Calculations on Pd(111) on YVO4(100) with r2SCAN+rVV10 (remark: this method failed a lab check: work of separation) yield an ideal work of separation of 0.908 J/m².

With r2SCAN+rVV10, we obtain for YGe(001) on Cu2ZnGeS4(110) (remark: this method failed a lab check: work of separation) an ideal work of separation of 1.24 J/m².

Calculations on YH2(111) on t-HfO2(101) with r2SCAN+rVV10 (remark: this method failed a lab check: work of separation) yield an ideal work of separation of 2.05 J/m².

With r2SCAN+rVV10, we obtain for As2Te3(001) on Si(100), fit 2 an ideal work of separation of 1.24 J/m², a shortest nearest-neighbour distance across the interface of 2.38 Å and an interface dipole barrier of -0.0398 eV.

With r2SCAN+rVV10, we obtain for Si2N2O(010) on AgCoO2(0001) an ideal work of separation of 1.71 J/m², a shortest nearest-neighbour distance across the interface of 2.12 Å and an interface dipole barrier of 0.904 eV.

With r2SCAN+rVV10, we obtain for Pb(111) on N-ended Ti3AlN(001) (antiperovskite structure) an ideal work of separation of 1.47 J/m², a W_ad (capped at 2γ_metal) of 0.931 J/m², a contact angle (CA) of 0 ° and an equilibrium interfacial distance d_0 of 2.34 Å.

Calculations on Ag(100) on body-centered cubic W(100), fit 2 with r2SCAN+rVV10 yield an ideal work of separation of 2.74 J/m², a shortest nearest-neighbour distance across the interface of 2.70 Å and a contact potential difference of -0.142 eV.

Calculations on I-42d MgSiAs2(001) on C2/c SrGa4O7(100) with r2SCAN+rVV10 yield an ideal work of separation of 1.82 J/m², a shortest nearest-neighbour distance across the interface of 1.97 Å and an interface dipole barrier of -1.04 eV.

With r2SCAN+rVV10, we obtain for TaC(100) on 6H SiC(10-10) (remark: this method failed a lab check: work of separation) an ideal work of separation of 2.44 J/m².

Calculations on Y2C3(100) on Mg(0001) with r2SCAN+rVV10 yield an ideal work of separation of 1.23 J/m², a shortest nearest-neighbour distance across the interface of 2.12 Å and a contact potential difference of -0.866 eV.

Calculations on BeAl2O4(101) on Si(100) with r2SCAN+rVV10 yield an ideal work of separation of 1.56 J/m², a shortest nearest-neighbour distance across the interface of 1.69 Å and an interface dipole barrier of -1.48 eV.

Calculations on NbTe2(20-1) on MoC(11-20), fit 4 with r2SCAN+rVV10 yield an ideal work of separation of 1.34 J/m², a shortest nearest-neighbour distance across the interface of 2.70 Å and a contact potential difference of 0.576 eV.